First-principles data

Formula & Space group & Method & Remark & Formation enthalpy [eV per atom] \\
\hline
W3Au & Fm-3m & RPBE & - & 0.57 \\
In2Ga4As5Sb & P3m1 & PET-OMat-S (machine-learned potential) & - & -0.22 \\
Ga2 S1 Sb2 Se1 Te4 & #44 & PET-OMat-S (machine-learned potential) & - & -0.09 \\
Mo3 S2 Te6 W1 & #6 & SCAN & doubtful: it includes the strain energy of another functional's geometry & -0.37 \\
Al2 Ga1 Rh3 Th3 & #38 & LDA & doubtful: it includes the strain energy of another functional's geometry & -0.88 \\
Ag2 Hg1 Si1 Te4 & #121 & r²SCAN & - & -0.14 \\
Fe2P-type Pt2Ge & - & rSCAN & doubtful: it includes the strain energy of another functional's geometry & -0.36 \\
La3 Pb7 & #65 & r²SCAN & - & -0.64 \\